{"formula": "TmTi2Ga4", "sg": "I4/mmm", "xc": "r2SCAN meta-GGA", "stiffness coefficient c11 [GPa]": 198, "stiffness coefficient c12 [GPa]": 85.2, "stiffness coefficient c13 [GPa]": 52.9, "stiffness coefficient c33 [GPa]": 174, "stiffness coefficient c44 [GPa]": 52.5, "stiffness coefficient c66 [GPa]": 103}
{"formula": "Y₂FeO₅", "sg": "Pnma, no. 62", "xc": "r²SCAN+U", "density of states at the Fermi energy [per eV per atom]": 0.062}
{"formula": "Sc₅NSe₄", "sg": "I4/m, no. 87", "xc": "r2SCAN meta-GGA", "volume [Å³/atom]": 18.8}
{"formula": "Nd₃CuSnS₇", "sg": "P6₃, no. 173", "xc": "HSE06 hybrid DFT", "remark": "4f levels left out", "calculated smallest direct band-gap energy E_g,dir [eV]": 2.75, "calculated band gap with SOC [eV]": 2.73, "calculated smallest direct gap including spin–orbit coupling (SOC) [eV]": 2.73}
{"formula": "MgNb2C", "sg": "P63/mmc", "xc": "r2SCAN meta-GGA", "E_form [eV/atom]": -0.34}
{"formula": "TlAg₂(CO₃)₂", "sg": "P-1, no. 2", "xc": "HSE06 hybrid DFT", "highest Ag on-site moment magnitude within atom-centered spheres [Bohr magnetons]": 0.18, "highest O on-site moment magnitude within atom-centered spheres [Bohr magnetons]": 0.12}
{"formula": "YCoAl₂", "sg": "Cmmm, no. 65", "xc": "r2SCAN meta-GGA", "maximum spin moment within an atomic sphere [Bohr magnetons]": 1.15}
{"formula": "Pd₆PtAu", "sg": "C2/m, no. 12", "xc": "r2SCAN meta-GGA", "remark": "metallic, and in good metals electrons carry most of the heat", "K/G": 3.51, "longitudinal speed of sound [km s⁻¹]": 4.32, "transverse elastic wave velocity v_t [km s⁻¹]": 1.96, "v_m [km s⁻¹]": 2.21, "Debye temp. [K]": 265, "minimum lattice thermal conductivity [W m-1 K-1]": 0.74}
{"formula": "Cs₃Ce₃SnSe₈", "sg": "R-3m, no. 166", "xc": "r²SCAN+rVV10", "net magnetization [μB per atom]": 0.15}
{"formula": "BaTiSeS₂", "sg": "C222₁, no. 20", "xc": "HSE06 hybrid DFT", "calculated smallest direct band-gap energy E_g,dir [eV]": 0.48, "calculated band gap with SOC [eV]": 0.48, "calculated smallest direct gap including spin–orbit coupling (SOC) [eV]": 0.48}
{"formula": "Ti₃Pd₇", "sg": "C2/m, no. 12", "xc": "r2SCAN meta-GGA", "E_form [eV/atom]": -0.63}
{"formula": "CrB-type ScGa", "xc": "r2SCAN meta-GGA", "average QTAIM atomic volume of Sc [Å³]": 12.7, "average QTAIM atomic volume of Ga [Å³]": 27.1}
{"formula": "AgPO2F2", "sg": "C2/c", "xc": "r2SCAN meta-GGA", "average QTAIM atomic volume of Ag [Å³]": 19.9, "average QTAIM atomic volume of P [Å³]": 2.9, "average QTAIM atomic volume of O [Å³]": 15.6, "average QTAIM atomic volume of F [Å³]": 16.7}
{"formula": "CaLa2Pt2", "sg": "P4/mbm", "xc": "r2SCAN meta-GGA", "DOS(E_F) (with SOC) [per eV per atom]": 0.77, "cohesive energy including spin-orbit coupling [eV/atom]": 5.01}
{"formula": "TlSmMo₂O₈", "sg": "P4/nnc, no. 126", "xc": "r2SCAN meta-GGA", "remark": "4f levels left out", "bandgap pressure coefficient α_P [meV/GPa]": -118, "calculated hydrostatic deformation potential of the gap (dE_g/dlnV) [eV]": 6.38, "calculated V(∂E_g^dir/∂V) [eV]": 6.45, "hydrostatic bulk modulus [GPa]": 54.2}
{"formula": "TiMn₂Co", "sg": "F-43m, no. 216", "xc": "r²SCAN + SOC", "spin magnetization μ₀M [T]": 0.22}